First-principles data

| crystal | space group | case | method | 50% quantile of the κL-weighted phonon frequency distribution [cm-1] | 90% quantile of the κL-weighted phonon frequency distribution [cm-1] |
|---|---|---|---|---|---|
| trigonal BaSr2O3 | P-3m1, No. 164 | at 300 kelvin | r2SCAN | 61 | 207 |
| Ba3P4 | Fdd2 | at 300 K | r2SCAN+rVV10 | 31 | 76 |
| trigonal Mg2Ga2Se5 | P-3m1, No. 164 | at 300 kelvin | r2SCAN+rVV10 | 55 | 100 |
| trigonal Ca3Mg2Cu2Sb4 | P-3m1, No. 164 | at 300 kelvin | r2SCAN+rVV10 | 53 | 105 |
| CaCu3Fe2Sb2O12 | Pn-3 | at 300 K | r2SCAN+U | 75 | 160 |
| orthorhombic Ba2Mg2B2TeO10 | Cmce, No. 64 | at 600 kelvin | r2SCAN | 68 | 315 |
| monoclinic KAgZrSeS2 | P21/m, No. 11 | at 300 kelvin | r2SCAN | 31 | 141 |
| LiSr2CoN2 | P42/mnm | at 300 K | r2SCAN | 70 | 138 |
| monoclinic Ba2YAlO5 | P21/c, No. 14 | at 300 kelvin | r2SCAN | 43 | 263 |
| monoclinic Cu2HgGeTe2Se2 | C2, No. 5 | at 300 kelvin | r2SCAN+rVV10 | 22 | 85 |
| SrNb2O6 | C2/m | at 300 K | r2SCAN | 63 | 319 |
| SrAgO2 | C2/m | at 600 K | r2SCAN | 57 | 184 |
| rhombohedral MgS | R3m, No. 160 | at 600 kelvin | r2SCAN | 97 | 191 |
| matlockite-type LaOCl | - | at 300 kelvin | r2SCAN | 79 | 341 |
| Mg2Te3O8 | C2/c | at 300 K | r2SCAN | 46 | 193 |
| trigonal Sr3MnTi2O9 | P-3m1, No. 164 | at 300 kelvin | r2SCAN+U | 142 | 373 |
| orthorhombic YBO2Te | Cmc21, No. 36 | at 300 kelvin | r2SCAN | 54 | 612 |
| YCuSnSe3 | P21/m | at 300 K | r2SCAN | 30 | 119 |
| tetragonal CoGaAlO4 | P4122, No. 91 | at 600 kelvin | r2SCAN+U | 75 | 131 |
| Nb3Si2 | P4/mbm | at 600 K | r2SCAN | 100 | 167 |
| monoclinic ZrSeS2 | P21/m, No. 11 | at 600 kelvin | r2SCAN+rVV10 | 56 | 152 |
| pseudobrookite-type Sc2TiO5 | - | at 300 kelvin | r2SCAN | 83 | 280 |
| monoclinic MnAsO4 | P21/c, No. 14 | at 300 kelvin | r2SCAN+U | 61 | 278 |
| monoclinic ZnMnSi2O6 | C2/c, No. 15 | at 300 kelvin | r2SCAN+U | 72 | 283 |
| monoclinic SrSc4Si5O17 | P21/m, No. 11 | at 600 kelvin | r2SCAN | 63 | 326 |
| BaRuCl6 | C2/c | at 300 K | r2SCAN+rVV10 | 26 | 56 |
| cubic AgCr4SnSe8 | F-43m, No. 216 | at 600 kelvin | r2SCAN | 36 | 103 |
| orthorhombic BaCoOS | Cmcm, No. 63 | at 600 kelvin | r2SCAN | 49 | 193 |
| MgV4O9 | P4/n | at 300 K | r2SCAN+U | 236 | 614 |
| orthorhombic TmCuB5O10 | Ibam, No. 72 | at 600 kelvin | r2SCAN | 91 | 700 |
| LiCaGaN2 | P21/c | at 600 K | r2SCAN | 81 | 196 |
| orthorhombic Pd3S | Cmcm, No. 63 | at 300 kelvin | r2SCAN | 45 | 119 |